Calculated properties

At the RPBE//rev-vdW-DF2 level, the reaction NiCp(NO)* + O* → Ni(cyclo[CCHCHCHCH])(NO)* + OH* on Ni(111) (remark: this method puts whole depositions too far uphill; a ligand is bound by another atom than usual) shows a reaction energy for separately adsorbed reactants and products of 0.39 eV.

At the r2SCAN+rVV10 level, H2O adsorbed on a full inhibitor layer of acetic acid (bound by AcOH → C2H3O2* + ½ H2; 5.6 per nm²) on clean TiN (100) facet (1.78 nm² supercell) shows a d_min(H_molecule–O_surface) of 1.97 Å and a Bader charge of the adsorbate of -0.02 e.

According to harmonic transition-state theory on r2SCAN+rVV10//rev-vdW-DF2, the reaction AlH2I* → AlHI* + H* on Cu(111) (remark: the same calculation in rev-vdW-DF2 missed its lab check on barriers) has a log10(k_1/s⁻¹), forward step, T = 200 °C of 12.7, a log10(k_1/s⁻¹), forward step, T = 300 °C of 12.8, a log10(k_1/s⁻¹), forward step, T = 400 °C of 12.8 and a log10 of the reaction probability per gas-surface collision at 300 °C of 0.0.

According to r2SCAN+rVV10, H₂O/F-covered AlN(0001), 3 F per 4 top Al (associative (non-dissociative) adsorption at 1.00 nm⁻²) (remark: the slab has an unscreened polarization field; a bond of the surface opens) has a shortest O(adsorbate)-Al(surface) bond length of 1.85 Å, a shortest donor-H-to-acceptor distance in O-H···F hydrogen bonds from the adsorbate of 1.74 Å and a largest Δd(O-H) on adsorption of 0.028 Å.